First-principles data

Cd2HgSe2Te (Cm), (010) surface, 4.4 Å film by HSE06 → calculated band gap 2.44 eV
Ta2WN3 (P-6m2), (11-20) surface, 8.7 Å film by HSE06 → calculated band gap 0.00 eV
YInSe3 (P3m1) by HSE06+D3(BJ) → calculated band gap 1.47 eV
SrInN, slab cut parallel to the (100) plane, ~10 Å thick, indexed on the ordered crystal's axes by HSE06 → calculated band gap 0.00 eV
InGa3P2As2 (Cm), (010) surface, 6.0 Å film by BLYP+D3 → calculated band gap 0.56 eV
Ta₃NbMo₄ (Im3̄m) by PBEsol → calculated band gap 0.00 eV
Ti₂TaSi₆ (C222) by LDA → calculated band gap 0.00 eV
Cs₄Ca₄AsPSb₂ (I4mm) by r²SCAN0 → calculated band gap 3.16 eV
(100)-oriented Hf₂Zr₃Rh₃ surface (Immm), 8.5 Å slab by MS-PBEl → calculated band gap 0.00 eV
(110)-oriented Zr₃GaN surface (Cmcm), 6.4 Å slab by r²SCAN → calculated band gap 0.00 eV
Hg₂Mg₃SSe₄ (Cm) by SCAN → calculated band gap 0.38 eV
(001)-oriented K2NiF4-type C2S surface, 5.8 Å slab by HISS → calculated band gap 4.70 eV
(100)-oriented SrMg₂PtGa surface (I4mm), 6.6 Å slab by HSE06 → calculated band gap 0.00 eV
In2Au2Sn (P-3m1), (0001) surface, 12.8 Å film by PBEsol → calculated band gap 0.00 eV
Ba₃La₆CoCu₂ (P3̄1m) by HISS → calculated band gap 0.00 eV
NaTcCl₆ (R3̄m) by SOGGA → calculated band gap 0.00 eV